GAM run on CsRbO2 (C2221) (remark: doubtful: it includes the strain energy of another functional's geometry) finished: formation energy = -0.79 eV per atom
DFT-PBEsol run on VIr2Zn (P4/mmm) finished: formation energy = -0.39 eV per atom
revTPSS run on Sr2CaMg3 (P4/mmm) finished: formation energy = -0.06 eV per atom
optB88-vdW run on Ir3ZnGa2 (P4/mmm) (remark: doubtful: it includes the strain energy of another functional's geometry) finished: formation energy = -0.33 eV per atom
DFT-HSE06 run on W2Ge (P-3m1) finished: formation energy = 0.35 eV per atom
DFT-HSE06 run on Al3NP2 (Imm2) finished: formation energy = -0.82 eV per atom
r²SCAN+rVV10 run on TiCoSi (P-62m) (remark: doubtful: it includes the strain energy of another functional's geometry) finished: formation energy = -0.76 eV per atom
PET-OMat-S (machine-learned potential) run on TiRuGa (Imma) finished: formation energy = -0.36 eV per atom
DFT-HSE06 run on TiVMoIr (F-43m) (remark: doubtful: it includes the strain energy of another functional's geometry) finished: formation energy = -0.66 eV per atom
DFT-PBEsol run on K2SiF2Cl4 (C2/m) finished: formation energy = -2.13 eV per atom
DFT-HSE06 run on TiNb2Mo (Fm-3m) (remark: doubtful: it includes the strain energy of another functional's geometry) finished: formation energy = 0.01 eV per atom
r²SCAN+D3(BJ) run on Pt3STe3Se2 (R3) finished: formation energy = -0.42 eV per atom
PET-OMAD-S (machine-learned potential) run on Al6P3AsSb2 (P3m1) finished: formation energy = -0.34 eV per atom
MACE-MPA-0 (machine-learned potential) run on Ag4LiI5 (R-3m) finished: formation energy = -0.51 eV per atom
SevenNet-l3i5 (machine-learned potential) run on BaCu2Si (Pmmn) finished: formation energy = -0.30 eV per atom
DFT-HSE06 run on Co2RhNi3Cd6 (Immm) (remark: doubtful) finished: formation energy = -0.03 eV per atom